formula & system & functional & remark & result \\
\hline
adsorbed CH$_2$CCH on Co/Si-terminated CoSi$_2$(110) & - & RPBE//rev-vdW-DF2 & the same calculation in rev-vdW-DF2 missed its lab check & formation energy (against CH4(g) and H2(g)) 4.14 eV \\
MoO(NH$_2$)Cl$_2$ on Mo/N-terminated β-Mo$_2$N(001) & - & RPBE//rev-vdW-DF2 & the same calculation in rev-vdW-DF2 missed its lab check & formation energy (against Mo(s), HCl(g), NH3(g), H2O(g) and H2(g)) -3.99 eV \\
CHCHCHCH(CH)O adsorbate on Mo(111) & - & r2SCAN+rVV10//rev-vdW-DF2 & the same calculation in rev-vdW-DF2 missed its lab check & formation energy (against CH4(g), H2O(g) and H2(g)) 4.01 eV \\
CHOH adsorbed on Rh(111) & - & RPBE//rev-vdW-DF2 & the same calculation in rev-vdW-DF2 missed its lab check & formation energy (against CH4(g), H2O(g) and H2(g)) 1.91 eV \\
Ru(cyclo[CCHCHCHCHCH])(chd) adsorbed on Ru(10-15) & chd: 1,3-cyclohexadiene & r2SCAN+rVV10//rev-vdW-DF2 & the same calculation in rev-vdW-DF2 missed its lab check & formation energy (against Ru(s), CH4(g) and H2(g)) 9.45 eV \\
adsorbed CHNC on Co/Si-terminated CoSi(100) & - & rev-vdW-DF2 & this method missed its lab check & formation energy (against CH4(g), NH3(g) and H2(g)) 3.64 eV \\
O-site F dopant in a-InGaZnO$_4$ (3 K/ps quench) & at an O site originally bonded to Ga at 1.84 Å, Ga at 1.86 Å, In at 2.20 Å, Fermi level at the conduction band minimum, against ½F2 and ½O2 & DD-PBE0 & a learned potential made the glass; not checked against measurements; one site in one model & formation energy (charge +1) 0.51 eV; formation energy (charge -1) 0.94 eV \\
RhH(PF3) adsorbed on Al/Rh-terminated RhAl(110) & - & rev-vdW-DF2 & this method missed its lab check & formation energy (against Rh(s), HF(g), PH3(g) and H2(g)) -2.90 eV \\
substitutional Cl at the O site in a-InGaZnO with In:Ga:Zn = 4:1:1 & at an O site originally bonded to Zn at 1.96 Å, In at 2.09 Å, In at 2.14 Å, In at 2.20 Å, Fermi level at the conduction band minimum, against ½Cl2 and ½O2 & DD-PBE0 & a learned potential made the glass; not checked against measurements; one site in one model; includes a lasting rearrangement of the glass & formation energy (charge +1) 1.94 eV \\
Ir(CH3C(O)CHC(CH2)O)(acac)2 adsorbed on Al/Ir-terminated IrAl(110) & acac: acetylacetonate & optB88-vdW//rev-vdW-DF2 & the same calculation in rev-vdW-DF2 missed its lab check & formation energy (against Ir(s), CH4(g), H2O(g) and H2(g)) 14.39 eV \\
Ir(C2H4)Cp adsorbed on Ir(111) & - & rev-vdW-DF2 & this method missed its lab check & formation energy (against Ir(s), CH4(g) and H2(g)) 6.17 eV \\
surface ring cyclo[CCHCHCHCH] on Si-terminated PtSi(011) (in the setting with b < a < c) & - & RPBE//rev-vdW-DF2 & the same calculation in rev-vdW-DF2 missed its lab check & formation energy (against CH4(g) and H2(g)) 6.54 eV \\
adsorbed C2 on Al/Co-terminated CoAl(110) & - & RPBE//rev-vdW-DF2 & the same calculation in rev-vdW-DF2 missed its lab check; the program warned about an electronic state & formation energy (against CH4(g) and H2(g)) 4.10 eV \\
F_i defect in amorphous In-Ga oxide, cation ratio In:Ga = 2:1 & at a site where it rests at charge -1 as a fluoride ion, with F bonded to Ga at 2.11 Å, In at 2.16 Å, In at 2.22 Å, Fermi level at the conduction band minimum, against ½F2 & hybrid DFT (HSE06) & a learned potential made the glass; not checked against measurements; one site in one model & formation energy (charge -1) -2.55 eV \\
Al(acac)I adsorbed on Al/Sc-terminated Al3Sc(111) & acac: acetylacetonate & RPBE//rev-vdW-DF2 & the same calculation in rev-vdW-DF2 missed its lab check; some starts fell apart, so it may be short-lived & formation energy (against Al(s), CH4(g), H2O(g), HI(g) and H2(g)) 3.79 eV \\
near-interfacial V_O in an amorphous HfO$_2$/InGaZnO$_4$ bilayer, both layers amorphous & 0.7 Å into the amorphous HfO2 from interface 2, at a site bonded to 2 Hf + 1 Zn, Fermi level at the VBM of amorphous InGaZnO4, against O2 molecules & hybrid DFT (HSE06) & one site in one model; a lower structure may be missing; not checked against measurements & formation energy (charge +2) -2.49 eV \\